| Compound | Symmetry | System | Theory | Remark | Result |
|---|---|---|---|---|---|
| Si-O bond breaking by H$_{2}$PO$_{4}$⁻(aq) in SiO$_{2}$ modeled as a SiF$_{3}$-OSi(OH)$_{3}$ cluster | - | associative pathway, 3 additional explicit waters, etchant concentration 1 mol/L | ωB97M-V/SMD//B3LYP-D4 | this method missed its lab check | ΔG$_{IM4}$ relative to the sum of the isolated reactants (adduct, T = 25 °C) -7.9 kJ mol⁻¹; Gibbs free energy of the fifth transition state (Si–O bond cleavage) relative to the separated reactants at 25 °C 4.6 kJ mol⁻¹; ΔG(separated reactants → product complex) at 25 °C -20.2 kJ mol⁻¹ |
| F_O in a-InGaZnO$_{4}$ (cooling rate 270 K/ps) | - | O site originally coordinated by Ga (1.82 Å) and two In (2.14, 2.32 Å), E$_{F}$ at the CBM, referenced to ½F$_{2}$ and ½O$_{2}$ | HSE | a learned potential made the glass; not checked against measurements; one site in one model | energy required to form the defect in charge state +1 -0.96 eV; energy required to form the defect in charge state -1 0.51 eV |
| a regular Si-O bond near the interface of SiO2 on GaN(1-100) | - | 1.3 Å into the amorphous SiO2 from interface 1, total charge 0, reaction: Si-O + H2 → Si-H + H-O | r²SCAN+rVV10 | one path at one site in one model; not checked against measurements | relative energy of the initial state (zero: separated neutral site and H$_{2}$ gas molecule) 0.08 eV; E$_{TS}$ − E(site⁰) − E(H$_{2}$, gas) 2.97 eV; energy change from the isolated neutral site and gaseous H$_{2}$ to the final state 1.63 eV |
| α-alumina | No. 167 | Mo$_{Al}$ defect, lowest-energy structure taken separately for each charge | r²SCAN | the supercell may bias an open shell's anisotropy; not checked against measurements | lowest principal value of the force dipole tensor at defect charge q = 0 (positive when it dilates the crystal) 13.5 eV; second-largest principal component of the elastic dipole tensor for charge state 0 (positive if the defect expands the lattice) 15.6 eV; P$_{1}$ in the 0 charge state (elastic dipole principal values ordered P$_{1}$ ≥ P$_{2}$ ≥ P$_{3}$, positive for dilatation of the crystal) 15.6 eV |
| freestanding (100)-oriented tetragonal ZrO$_{2}$ (P42/nmc) thin film with a thickness of 16 cation layers | - | indexing cell: 3.6 × 3.6 × 5.2 Å, adsorbates: none | r²SCAN+rVV10 | not checked against measurements; the k-mesh can miss a band edge | electron affinity from the bulk CBM, averaged over both surfaces 1.59 eV |
| dissociative electron attachment to gas-phase Rh(SiH$_{3}$)(CO)$_{2}$ producing Rh(CO)$_{2}$⁻ and SiH$_{3}$ | - | - | PBE0-D3(BJ)//ωB97X-D3(BJ) | not checked against measurements | thermochemical reaction threshold ΔE(0 K) 0.77 eV |
| GaP | F-43m | intrinsic stacking fault on (111) | LDA on r²SCAN geometries | - | fault energy per unit area 41.2 mJ/m² |
| gas-phase ion-pair formation e⁻ + Ge(OH)(dmap) → Ge(OH)⁻ + dmap⁺ (rearranged) + e⁻ | - | dmap: 1-dimethylamino-2-propoxo | B2GP-PLYP-D3(BJ)//ωB97X-D3(BJ) | not checked against measurements | thermochemical reaction threshold ΔE(0 K) 8.75 eV |
| amorphous In$_{2}$O$_{3}$ | - | In atom (bonded to 5 O; 2.76 Å from the defect) at an O vacancy holding two H (charge +2; as one H on metal and a hydroxyl; the missing O was bonded to 4 In; nearest metals In at 2.0 Å, In at 2.3 Å, In at 2.4 Å, In at 3.0 Å and In at 3.7 Å) | HSE06 on r²SCAN geometries | such values missed their lab check, which had only other elements; a learned potential made the glass | QCC C_Q for In-115 -335 MHz |
| elementary step Al(N(CH$_{3}$)$_{2}$)(C$_{2}$H$_{5}$)$_{2}$* → N(CH$_{3}$)$_{2}$* + Al(C$_{2}$H$_{5}$)$_{2}$* on Al$_{3}$Ti(110) with Al termination | - | - | RPBE//rev-vdW-DF2 | - | activation barrier relative to the adsorbed reactant 1.00 eV; saddle-point energy with respect to the gaseous reactant 0.56 eV |
| niobium arsenide | No. 109 | suspended (112)-oriented film, 1.13 nm in thickness,, 10-atomic-layer film with inequivalent surfaces, Nb termination on top, at 300 K, current parallel to [1$\bar{1}$0], atomic-sphere projection | r²SCAN | magnetic here, unlike the bulk, perhaps spuriously; functionals differ widely on its moments; very sensitive to the Fermi level | fraction of the ballistic conductance carried by layer 7 from the top (Nb) 13.4 %; fraction of the ballistic conductance carried by layer 8 from the top (As) 1.5 %; fraction of the ballistic conductance carried by layer 9 from the top (Nb) 19.0 %; fraction of the ballistic conductance carried by layer 10 from the top (As) 1.6 % |
| reaction Ir(EtCp)* + H* → Ir* + EtCpH* on Si-terminated IrSi(011) (axes b < a < c) | - | EtCpH: 1-ethylcyclopentadiene | rev-vdW-DF2 | this method puts whole depositions too far uphill | reaction energy with each species adsorbed separately 1.03 eV |